DFT results

* GeC (germanium carbide) (P4_2/mnm, No. 136): DFT-r2SCAN density 5.611 g/cm³, mean distance to the nearest neighbour 1.953 Å, lattice constant a 5.575 Å, lattice constant c 3.224 Å, mean distance from the Ge site to its 4 nearest neighbours 1.980 Å
* NaBaAgSnS4 (I-4, No. 82): DFT-PBEsol mean electron effective mass 0.29 m_e
* tungsten ruthenium silicide (WRu2Si) (P4/mmm, No. 123): r2SCAN+rVV10 (remark: doubtful: it includes the strain energy of another functional's geometry) formation energy -0.36 eV/atom
* CdAl4P4Te (R3m, No. 160): DFT (LDA) volume 22.1 Å³/atom
* Pb4SnS4Se (R-3m, No. 166), (0001) biaxial strain, ε = -1%: GAM calculated smallest direct gap 0.676 eV
* cadmium indium tin oxide (CdIn2SnO6) (R-3, No. 148): PET-OMAD-S (machine-learned potential) elastic constant C44 44.26 GPa, Poisson's ratio (Hill average) 0.312, longitudinal speed of sound in a polycrystal 5.518 km/s, transverse speed of sound in a polycrystal 2.884 km/s, elastic Debye temperature 404.2 K
* cesium yttrium indium bromide (CsYIn2Br6) (R3, No. 146): DFT-HSE06 formation energy -1.58 eV/atom
* SiGeC3 (Cm, No. 8): HSE12 (remark: doubtful: the cell is unstable against strain in DFT) shear modulus (Hill average) 158.9 GPa, Young's modulus (Hill average) 382.9 GPa, Poisson's ratio (Hill average) 0.205, Vickers hardness (empirical estimate) 24.00 GPa, longitudinal speed of sound in a polycrystal 9.797 km/s, transverse speed of sound in a polycrystal 5.971 km/s
* intermetallic Ta2NbWCu2 (Cmmm, No. 65): MACE-MPA-0 (machine-learned potential) (remark: doubtful: the cell is unstable against strain in DFT) bulk modulus 184 GPa
* intermetallic Cd2PtAg (P4/mmm, No. 123): LAK density of states within about 0.2 eV of the Fermi level 0.317 states/eV per atom
* CoNiTe2O2 (P4mm), -1.2% biaxial strain in the (001) plane: LDA+U net magnetic moment 0.57 μB/atom
* RuGa2 (Fddd), at 1.5 GPa: MS2 volume 13.7 Å³/atom
* intermetallic Ti6Cd2Cu (Fmmm, No. 69), uniaxially strained by +1.5% along [010]: HISS density of states within about 0.2 eV of the Fermi level 0.314 states/eV per atom
* scandium indium gold oxide (Sc2InAuO6) (P-1, No. 2): SOGGA11 mean electron effective mass 2.54 m_e
* ZrTa3Ge2 (I4mm): DFT-PBEsol volume 17.5 Å³/atom
* InAl3N4 (P3m1): DFT-r2SCAN lattice constant a 3.203 Å, lattice constant c 10.46 Å, density 4.497 g/cm³, mean distance to the nearest neighbour 1.909 Å, shortest distance from In to its first shell of neighbours 2.068 Å, longest distance from In to its first shell of neighbours 2.194 Å
* In3AlPN3 (P3m1, No. 156): DFT-PBEsol volume 16.5 Å³/atom
* calcium manganese fluoride (CaMnF6) (R-3m, No. 166): RS-DDH net magnetic moment 0.38 μB/atom
* CsRbGeCl4 (I4mm, No. 107), uniaxially strained by -1% along [110]: DFT (LDA) volume 30.0 Å³/atom
* MgZn4Se2Te3 (R3m), -2% uniaxial strain along [1-100]: DFT-PBEsol volume 26.4 Å³/atom
* Al2SiTe (I-42d, No. 122): DFT-HSE06 volume 26.3 Å³/atom
* In2GaAs2Bi (Cm, No. 8): DFT-r2SCAN density of states within about 0.2 eV of the Fermi level 0.024 states/eV per atom
* intermetallic Ta4Ni7Ir (C2/m, No. 12): DFT-HSE06 volume 13.1 Å³/atom
* intermetallic RbKZnSn (P2_1/m, No. 11), (001) biaxial strain, ε = +3.6%: DFT-HSE06 lattice constant a 7.043 Å, lattice constant b 6.731 Å, lattice constant c 6.990 Å, density 3.245 g/cm³, mean distance to the nearest neighbour 3.201 Å, shortest distance from Rb to its first shell of neighbours 3.822 Å
* intermetallic BaCaCu4In2 (Pmm2, No. 25): SevenNet-l3i5 (machine-learned potential) transverse speed of sound in a polycrystal 1.313 km/s, elastic Debye temperature 157.8 K
* SrO3 (Aea2), at 15 GPa: r2SCAN+D4 (remark: without LO-TO splitting) highest zone-center phonon frequency 963 cm-1
* intermetallic InAl (Cmcm, No. 63): DFT (LDA) (remark: doubtful) density of states within about 0.2 eV of the Fermi level 0.402 states/eV per atom
* In2Al2NP3 (Amm2, No. 38), (001) biaxial strain, ε = -4.5%: DFT-PBEsol energy relative to the unstrained cell 29.02 meV/atom, mean in-plane stress, positive in tension -5.245 GPa
* lanthanum aluminum carbide (La2Al3C) (Imm2, No. 44): DFT-PBEsol (remark: without LO-TO splitting) highest zone-center phonon frequency 589 cm-1
* lithium tantalum niobium oxide (LiTa2NbO8) (Cm, No. 8): DFT-r2SCAN highest zone-centre vibration of the computed cell 967.9 cm⁻¹, energy of mixing from LiNb3O8 and LiTa3O8 in the Cm structure 8.541 meV/atom
* Al5Ga (Cmmm): DFT-r2SCAN density 3.535 g/cm³, mean distance to the nearest neighbour 2.799 Å, lattice constant a 4.059 Å, lattice constant b 12.05 Å, lattice constant c 3.931 Å, mean distance from the Ga site to its 12 nearest neighbours 2.837 Å
* magnesium cadmium telluride (MgCd3Te4) (I-42m, No. 121): MS1 formation energy -0.58 eV/atom